Q: What does rev-vdW-DF2 give for I atom transfer from adsorbed MoI3 to the Si-terminated (112) surface of tetragonal MoSi2, leaving MoI2* (remark: this method puts whole depositions too far uphill)?
A: The ΔE_r (each adsorbed species calculated separately) is -0.24 eV.

Q: What does r2SCAN give for Si-doped InGaZnO4 (R3m, 25% of Ga sites substituted, 3.1×10²¹ cm⁻³) (Ga/Zn layer-ordered crystal, periodic neutral dopants, pristine r2SCAN cell, no SOC) (remark: not checked against measurements)?
A: The number of conduction electrons per impurity atom is 1.